formula	system	theory	remark	result
amorphous SiO<sub>2</sub> film surface with an areal OH density of 4.1/nm²	reaction O-H* + RuCpEt(CO)2 → O-Ru(C5H5)(CO)2* + C2H6 (RuCpEt(CO)2 = dicarbonyl(cyclopentadienyl)(ethyl)ruthenium) at a full inhibitor layer of acetic acid (bound by AcOH + OH* → C2H3O2* + H2O; 3.4 per nm²), less one molecule per cell,, 1.45 nm² slab cell, gas phase at 10 Pa	transition-state theory on rev-vdW-DF2//r2SCAN+rVV10	not checked against measurements; one patch of a glass that a learned potential made; the slab has a lower form; with estimated vibrations	log10 of the forward rate constant from the adsorbed state (s⁻¹) at 250 °C -1.1
clean (100) surface of TiN	reaction Mo(CO)6 → Mo(CO)5* + CO* at a full inhibitor layer of thiophene (bound by thiophene → C4H3S* + ½ H2; 3.9 per nm²), less one molecule per cell,, 1.78 nm² slab cell, gas phase at 10 Pa	transition-state theory on optB88-vdW//r2SCAN+rVV10	not checked against measurements; other bonds change too; the inhibitors move aside, over an unknown barrier; with estimated vibrations	lg(k<sub>rev</sub>/s⁻¹), T = 250 °C 5.0
amorphous HfO2 with 6.7 OH per nm²	reaction O-H* + HfCpCl3 → O-Hf(C5H5)Cl2* + HCl (HfCpCl3 = trichloro(cyclopentadienyl)hafnium) at a full inhibitor layer of aniline (bound by aniline + OH* → C6H6N* + H2O; 4.2 per nm²), less one molecule per cell,, 1.19 nm² cell, gas at 10 Pa	transition-state theory on rev-vdW-DF2//r2SCAN+rVV10	not checked against measurements; from a constrained structure, not a true saddle; one patch of a glass that a learned potential made; the true top may be higher; with estimated vibrations	log10 of the forward rate constant from the adsorbed state (s⁻¹) at 250 °C 1.0
clean W(110)	reaction [C2H5O]* + Ru(tmm)(CO)3 → [C2H5O]Ru(tmm)(CO)2* + CO (Ru(tmm)(CO)3 = tricarbonyl(trimethylenemethane)ruthenium) at a full inhibitor layer of ethanol (bound by EtOH → C2H5O* + ½ H2; 6.7 per nm²), 1.48 nm² slab cell, gas phase at 10 Pa	transition-state theory on r2SCAN+rVV10	not checked against measurements; from a constrained structure, not a true saddle; with estimated vibrations	log10 of the pre-exponential factor for the reaction from the adsorbed state in s⁻¹ at 250 °C 10.3; log10 of the forward rate constant from the adsorbed state (s⁻¹) at 250 °C -39.4
clean Ru(0001)	reaction TiBr4 → TiBr3* + Br* at a full inhibitor layer of aniline (bound by aniline → C6H6N* + ½ H2; 1.9 per nm²), 1.57 nm² slab cell, gas phase at 10 Pa	transition-state theory on r2SCAN+rVV10	not checked against measurements; from a constrained structure, not a true saddle; with estimated vibrations	lg(k<sub>rev</sub>/s⁻¹), T = 400 °C 11.4; log10 of the reaction probability at 400 °C 0.0